Calculated properties

Formula; Symmetry; experiment; Theory; Result
La₆In₂O; Fm-3m; -; DFT (r2SCAN); "density ρ 6.62 g/cm^3; signed distance to the hull of all other phases (positive above) 93 meV atom⁻¹; atomisation energy per atom 4.44 eV atom⁻¹; density of states at the Fermi energy 0.77 per eV per atom"
Cu₆ZnGe; P4/mmm; -; r²SCAN+rVV10; "density ρ 9.01 g/cm^3; signed distance to the hull of all other phases (positive above) 7 meV atom⁻¹; atomisation energy per atom 3.85 eV atom⁻¹; density of states at the Fermi energy 0.31 per eV per atom"
popovite (Cu₅O₂(AsO₄)₂); -; -; r²SCAN+U+rVV10; "density ρ 5.42 g/cm^3; signed distance to the hull of all other phases (positive above) 12 meV atom⁻¹"
HgCdO₂; I-42d; -; DFT (r2SCAN); "density ρ 8.42 g/cm^3; signed distance to the hull of all other phases (positive above) 159 meV atom⁻¹; atomisation energy per atom 2.50 eV atom⁻¹; density of states at the Fermi energy 0.02 per eV per atom"
Y₁₆Si₃₁P; Fmm2; -; DFT-PBEsol; "density ρ 4.29 g/cm^3; density of states at the Fermi energy 0.47 per eV per atom"
Pr₂InGe₂; P4/mbm; -; DFT (r2SCAN); "density ρ 7.09 g/cm^3; signed distance to the hull of all other phases (positive above) -27 meV atom⁻¹; density of states at the Fermi energy 0.41 per eV per atom"
1T-ZrSe₂; -; density 5.48 g/cm³ (hexagonal); rev-vdW-DF2; "density ρ 5.48 g/cm^3; signed distance to the hull of all other phases (positive above) -90 meV atom⁻¹"
Ta₂Se₂S; P2₁/m; -; DFT (r2SCAN); "density ρ 9.38 g/cm^3; signed distance to the hull of all other phases (positive above) 18 meV atom⁻¹; atomisation energy per atom 5.75 eV atom⁻¹; density of states at the Fermi energy 0.34 per eV per atom"